Simulation summary

When neutral lithium at an interstitial site (Li_i) in SnPb2MgTe4 (space group P2/m, monoclinic) (32-atom host supercell) is calculated with HSE06, the theoretical largest energy gap near the Fermi level is 0.494 eV and the theoretical energy gap between occupied and unoccupied states is 0.000 eV.

We ran r²SCAN+rVV10 on zinc on the aluminum site (ZnAl) (next to 1 In and 3 Se) in AlGa2InSe4 (space group P3m1, trigonal) (site fraction 1/6) and found that its theoretical largest energy gap near the Fermi level is 0.997 eV and its theoretical energy gap between occupied and unoccupied states is 0.000 eV.

We ran HSE06 on silicon on the gallium site (SiGa) (site 7 of 7) in Ga7P3As3Sb (space group Imm2, orthorhombic) (site fraction 1/14) (remark: doubtful) and found that its theoretical largest energy gap near the Fermi level is 0.821 eV.

When a neutral S vacancy (site 5 of 7) in Mo4S7Se (space group P3m1) (36-atom cell) is calculated with HSE06@PBE, the theoretical largest energy gap near the Fermi level is 0.738 eV and the theoretical energy gap between occupied and unoccupied states is 0.738 eV.